Calculated properties

formula & system & method & remark & result \\
\hline
ligand redistribution MoCl₄(g) + Al(CH₃)₃(g) → Mo(CH₃)Cl₃(g) + Al(CH₃)₂Cl(g) & - & PW6B95-D3(BJ)//ωB97X-D3(BJ) & not checked against measurements & ΔH_rxn at 298 K -59.3 kJ/mol \\
gas-phase ligand exchange Ru(Me-amd)2(CO)2 + SiH2Cl2 → Ru(Me-amd)Cl(CO)2 + SiH2ClN(C(CH3)(NCH3))(CH3) & Me-amd: N,N'-dimethylacetamidinate & PBE0-D3(BJ)//ωB97X-D3(BJ) (ωB97X-V for some structures) & not checked against measurements & ΔH_rxn at 298 K 36.7 kJ/mol \\
the gas-phase ligand exchange MoCl4 + AlI3 → MoCl3I + AlClI2 & - & PBE0-D3(BJ)//ωB97X-D3(BJ) & not checked against measurements & ΔH_rxn at 298 K -16.2 kJ/mol \\
gas-phase reaction CH3CH(CH3)OH → CH3CHOH + CH3 & - & CCSD(T)//PBE0-D3(BJ) & not checked against measurements & enthalpy of reaction at 298 K 360.8 kJ/mol \\
ligand redistribution MoO₂I₂(g) + AlH(CH₃)₂(g) → MoH(O)₂I(g) + Al(CH₃)₂I(g) & - & r2SCAN-D4//ωB97X-D3(BJ) & not checked against measurements & ΔH_rxn at 298 K -20.1 kJ/mol \\
gas-phase reaction Pt(CH2CHCH2)2 → Pt(CH2CHCH2) + CH2CHCH2 & - & r2SCAN+rVV10//PBE0-D3(BJ) & not checked against measurements & enthalpy of reaction at 298 K 376.0 kJ/mol \\
gas-phase ligand exchange WH2Cp2 + AlH3 → WH3Cp + AlH2Cp & - & PBE0-D3(BJ)//ωB97X-D3(BJ) & not checked against measurements; a ground state's spin is unsure; strong spin-orbit coupling is left out & ΔH_rxn at 298 K 240.9 kJ/mol \\
the gas-phase reaction Al(CH3CH(CH2)CH3)2(CH2CHCH2) → Al(CH3CH(CH2)CH3)2 + CH2CHCH2 & - & RPBE//PBE0-D3(BJ) & not checked against measurements & enthalpy of reaction at 298 K 228.8 kJ/mol \\